Simulation summary

Q: What does HISS give for substitutional Tc on the In site in bixbyite In2O3 (Ia-3) (6-fold O-coordinated In site, mean distance 2.19 Å, total magnetic moment 1 μB for q = +3 and 2 μB for q = +2) (remark: the host also self-traps holes; such barriers missed their lab check, and real ones can be far lower)?
A: The classical capture barrier from the configuration-coordinate curves (hole capture at charge +2) is 0.00 eV and the Marcus capture barrier (hole capture at charge +2) is 0.01 eV.

Task: estimate the hybrid DFT (HSE06) result for a pair made of substitutional Ge on the Si site and substitutional Sn on the Si site in quartz (SiO2) (P3_221) (N↑ − N↓ equivalent to 0 μB at q = 0 and 1 μB at q = -1) (remark: the same atoms are lower as another defect; one vibration describes it poorly; such barriers missed their lab check, and real ones can be far lower).
Answer: classical capture barrier from the configuration-coordinate curves (electron capture at charge 0) 0.03 eV and Marcus capture barrier (electron capture at charge 0) 0.00 eV